Relaxed structures from a DFT study of these cases:
- tris(tert-butoxy)(hydroxy)silane adsorbed on a full inhibitor layer of (dimethylamino)trimethylsilane (bound by SiMe3(NMe2) → SiC5H14N* + ½ H2; 2.0 per nm²) on bare Mo(110)
- the reaction Si(OH)(OtBu)3 → Si(OtBu)3* + OH* (Si(OH)(OtBu)3 = tris(tert-butoxy)(hydroxy)silane) at a full inhibitor layer of (dimethylamino)trimethylsilane (bound by SiMe3(NMe2) → SiC5H14N* + ½ H2; 2.0 per nm²) on bare Mo(110)
- the reaction Si(OH)(OtBu)3 → Si(OH)(OtBu)2* + OtBu* (Si(OH)(OtBu)3 = tris(tert-butoxy)(hydroxy)silane) at a full inhibitor layer of (dimethylamino)trimethylsilane (bound by SiMe3(NMe2) → SiC5H14N* + ½ H2; 2.0 per nm²) on bare Mo(110)
- the reaction [C5H14NSi]* + Si(OH)(OtBu)3 → OH* + [C5H14NSi]Si(OtBu)3* (Si(OH)(OtBu)3 = tris(tert-butoxy)(hydroxy)silane) at a full inhibitor layer of (dimethylamino)trimethylsilane (bound by SiMe3(NMe2) → SiC5H14N* + ½ H2; 2.0 per nm²) on bare Mo(110)
- tris(tert-butoxy)(hydroxy)silane adsorbed on a full inhibitor layer of (dimethylamino)trimethylsilane (bound by SiMe3(NMe2) → SiC5H14N* + ½ H2; 2.0 per nm²), less one molecule per cell, on bare Mo(110)
- the reaction Si(OH)(OtBu)3 → Si(OtBu)3* + OH* (Si(OH)(OtBu)3 = tris(tert-butoxy)(hydroxy)silane) at a full inhibitor layer of (dimethylamino)trimethylsilane (bound by SiMe3(NMe2) → SiC5H14N* + ½ H2; 2.0 per nm²), less one molecule per cell, on bare Mo(110)

They can include metastable forms and reference structures, such as a clean host or a free molecule. Learned potentials proposed many of the starting structures, and made any amorphous part.

A slab (C10H28Mo88N2Si2), relaxed in r2SCAN+rVV10 with the first 44 atoms held:
130
Lattice="12.9631 0 0 -6.1003 11.8623 0 0 0 25" pbc="T T F"
Mo 6.482 0 6
Mo 9.15 0.539 6
Mo 11.819 1.078 6
Mo 1.525 1.618 6
Mo 4.194 2.157 6
Mo 6.863 2.696 6
Mo 9.532 3.235 6
Mo -0.762 3.774 6
Mo 1.906 4.314 6
Mo 4.575 4.853 6
Mo 7.244 5.392 6
Mo -3.05 5.931 6
Mo -0.381 6.47 6
Mo 2.288 7.01 6
Mo 4.957 7.549 6
Mo 7.625 8.088 6
Mo -2.669 8.627 6
Mo 0 9.166 6
Mo 2.669 9.706 6
Mo 5.338 10.245 6
Mo -4.957 10.784 6
Mo -2.288 11.323 6
Mo 0 0 8.223
Mo 2.669 0.539 8.223
Mo 5.338 1.078 8.223
Mo 8.007 1.618 8.223
Mo 10.676 2.157 8.223
Mo 0.381 2.696 8.223
Mo 3.05 3.235 8.223
Mo 5.719 3.774 8.223
Mo 8.388 4.314 8.223
Mo -1.906 4.853 8.223
Mo 0.763 5.392 8.223
Mo 3.431 5.931 8.223
Mo 6.1 6.47 8.223
Mo 8.769 7.01 8.223
Mo -1.525 7.549 8.223
Mo 1.144 8.088 8.223
Mo 3.813 8.627 8.223
Mo 6.482 9.166 8.223
Mo -3.813 9.706 8.223
Mo -1.144 10.245 8.223
Mo 1.525 10.784 8.223
Mo 4.194 11.323 8.223
Mo -0.757 3.757 10.434
Mo 4.96 7.548 10.447
Mo 7.605 8.1 10.431
Mo 6.479 0.004 10.457
Mo 9.144 0.536 10.457
Mo 11.818 1.083 10.46
Mo 1.531 1.622 10.468
Mo 4.192 2.139 10.46
Mo 6.874 2.71 10.466
Mo 9.536 3.232 10.466
Mo 1.9 4.313 10.468
Mo 4.575 4.849 10.454
Mo 7.249 5.398 10.468
Mo 9.895 5.922 10.47
Mo -0.384 6.468 10.481
Mo 2.291 7.018 10.457
Mo -2.677 8.617 10.474
Mo -0.004 9.166 10.463
Mo 2.668 9.707 10.46
Mo 5.334 10.242 10.454
Mo -4.943 10.799 10.471
Mo -2.285 11.32 10.454
Mo -0.006 0.017 12.583
Mo 5.333 1.08 12.595
Mo 8.012 1.606 12.575
Mo 10.675 2.168 12.589
Mo 0.394 2.672 12.647
Mo 3.028 3.299 12.598
Mo 5.694 3.786 12.587
Mo -1.944 4.841 12.575
Mo 0.786 5.418 12.588
Mo 3.464 5.99 12.589
Mo 6.118 6.483 12.588
Mo 8.805 6.965 12.619
Mo -1.513 7.586 12.65
Mo 1.151 8.081 12.615
Mo 3.81 8.636 12.606
Mo 6.499 9.15 12.568
Mo -3.812 9.701 12.587
Mo -1.13 10.222 12.576
Mo 1.523 10.775 12.604
Mo 4.19 11.321 12.586
Mo 2.665 0.525 12.707
Mo 8.317 4.251 12.772
C -2.669 6.397 14.329
C 1.519 3.295 14.506
H -2.046 5.444 14.515
H 2.623 3.569 14.61
H -2.002 7.162 14.809
H 1.057 4.173 14.995
H 12.508 0.207 15.145
H 4.833 0.402 15.097
N 2.727 0.638 15.103
N 8.373 4.329 15.173
H 4.278 2.085 15.261
H 6.31 4.829 15.335
H 6.778 7.163 15.304
H -4.569 10.757 15.333
H 8.887 2.284 15.358
H 10.267 3.384 15.39
H -2.817 10.481 15.363
H 6.687 3.103 15.477
C 4.073 1.055 15.558
Si 9.002 5.977 15.626
Si 1.458 1.824 15.659
C 9.236 3.254 15.726
C 7.022 4.11 15.744
C -3.617 11.158 15.685
C -0.157 0.921 15.922
H 11.997 1.655 15.984
C 7.611 7.163 16.01
H 8.018 8.179 16.004
H 4.171 0.962 16.647
H 9.205 3.249 16.823
H 7.038 4.195 16.841
H -3.618 11.197 16.784
H -0.121 0.378 16.872
H 7.226 6.957 17.014
H -2.124 5.221 17.171
C 9.928 5.817 17.255
C 1.95 2.414 17.377
H 2.842 3.042 17.368
H -2.742 6.819 17.581
H 1.131 3.017 17.781
H 9.31 5.387 18.047
H 2.117 1.59 18.076
